[PET-OMat-S (machine-learned potential)] CsRbIrCl4Br2 (I-4m2): softest optical mode frequency at q = 0 (negative if unstable) = 31.00 1/cm
[GGA-PBEsol] Pd4SnSb (P4mm): softest optical mode frequency at q = 0 (negative if unstable) = 53.03 1/cm
[LDA] RhNi7 (Fm-3m): softest optical mode frequency at q = 0 (negative if unstable) = 131.5 1/cm
[HSE] SrCd2Au2Al2 (R-3m): softest optical mode frequency at q = 0 (negative if unstable) = 47.01 1/cm
[SevenNet-l3i5 (machine-learned potential)] BaCuSn3 (I4mm): softest optical mode frequency at q = 0 (negative if unstable) = 28.25 1/cm
[EAM (force field)] CuPtAl12 (R-3): softest optical mode frequency at q = 0 (negative if unstable) = 82.38 1/cm
[GGA-PBEsol] Mg3Y3AuSi2 (P-62m): softest optical mode frequency at q = 0 (negative if unstable) = 99.04 1/cm
[rVV10] C12H4F4Cl2O2 (P-1), at p = 1 GPa: softest optical mode frequency at q = 0 (negative if unstable) = 44.97 1/cm
[PET-OMat-S (machine-learned potential)] Tl8Al (I4/mmm): softest optical mode frequency at q = 0 (negative if unstable) = 20.33 1/cm
[GGA-PBEsol] Li9NSe3 (Pm-3m): softest optical mode frequency at q = 0 (negative if unstable) = 126.3 1/cm, average high-frequency dielectric constant = 5.039, threshold energy for strong absorption (10 per micrometer) = 3.625 eV, power reflection coefficient at 589 nm = 18.48 %, n(589 nm) = 2.508, Im(ñ) at 589 nm = 0.002
[MACE-MPA-0 (machine-learned potential)] Mn5Au7 (C2/m): softest optical mode frequency at q = 0 (negative if unstable) = 44.02 1/cm
[GGA-PBEsol] PtCo4Ni3 (P3m1): softest optical mode frequency at q = 0 (negative if unstable) = 48.00 1/cm
[MACE-MPA-0 (machine-learned potential)] LiNi5 (Cmmm): softest optical mode frequency at q = 0 (negative if unstable) = 165.3 1/cm
[SevenNet-0 (machine-learned potential)] Mg2Cd3ZnSe6 (P2/m): softest optical mode frequency at q = 0 (negative if unstable) = -74.40 1/cm
[Stillinger-Weber (force field)] Cd5ZnSTe5 (Pmm2): softest optical mode frequency at q = 0 (negative if unstable) = 34.57 1/cm
[r²SCAN] Sr2CdBi2 (Cmc2_1): softest optical mode frequency at q = 0 (negative if unstable) = 41.64 1/cm
[LDA] 1T-manganese ditelluride (P-3m1): softest optical mode frequency at q = 0 (negative if unstable) = 115.0 1/cm
[GGA-PBEsol] CuCNTe (P6_3mc): softest optical mode frequency at q = 0 (negative if unstable) = 25.72 1/cm, average high-frequency dielectric constant = 5.421, threshold energy for strong absorption (10 per micrometer) = 2.702 eV, power reflection coefficient at 589 nm = 21.55 %, n(589 nm) = 2.705, Im(ñ) at 589 nm = 0.257
[SevenNet-l3i5+D3(BJ) (machine-learned potential)] CaAl2ZrO6 (R32): softest optical mode frequency at q = 0 (negative if unstable) = -183.3 1/cm
[GGA-PBEsol] TiTa4Re5 (P4/mmm): softest optical mode frequency at q = 0 (negative if unstable) = 52.28 1/cm
[PET-OMat-S (machine-learned potential)] In3S4 (C2/m): softest optical mode frequency at q = 0 (negative if unstable) = 55.84 1/cm
[PET-OMat-S (machine-learned potential)] Ag2HgSnSe2Te2 (C2): softest optical mode frequency at q = 0 (negative if unstable) = 19.27 1/cm
[rVV10] CoPd4Zn (P4/mmm): softest optical mode frequency at q = 0 (negative if unstable) = 79.56 1/cm
[GGA-PBEsol] U3Si2C2 (I4/mmm): softest optical mode frequency at q = 0 (negative if unstable) = 76.62 1/cm
[PET-MAD-S 1.6 (machine-learned potential)] Cs2TeCl4Br2 (I4/mmm): softest optical mode frequency at q = 0 (negative if unstable) = 30.19 1/cm
[GGA-PBEsol] Ba2CdSe2F2 (P-4m2): softest optical mode frequency at q = 0 (negative if unstable) = 60.90 1/cm, average high-frequency dielectric constant = 5.068, threshold energy for strong absorption (10 per micrometer) = 3.081 eV, power reflection coefficient at 589 nm = 20.63 %, n(589 nm) = 2.660, Im(ñ) at 589 nm = 0.096
[SevenNet-l3i5 (machine-learned potential)] Ca2CdCuO4 (Cmmm): softest optical mode frequency at q = 0 (negative if unstable) = -102.3 1/cm
[MACE-MPA-0 (machine-learned potential)] Mg2ZrPbO6 (R3): softest optical mode frequency at q = 0 (negative if unstable) = 145.4 1/cm
[PET-MAD-S 1.6 (machine-learned potential)] Pb4CdS5 (R-3m): softest optical mode frequency at q = 0 (negative if unstable) = 31.63 1/cm
[PET-OMat-S (machine-learned potential)] Cr2Ir (C2/m): softest optical mode frequency at q = 0 (negative if unstable) = 99.05 1/cm
[PET-MAD-S 1.6 (machine-learned potential)] SrPb5Te6 (C2/m): softest optical mode frequency at q = 0 (negative if unstable) = 31.68 1/cm
[SevenNet-0 (machine-learned potential)] Ba2TiSnS6 (P4mm) (remark: doubtful: it relaxed to a cell whose proportions differ from the given one's by over 8%): softest optical mode frequency at q = 0 (negative if unstable) = 51.03 1/cm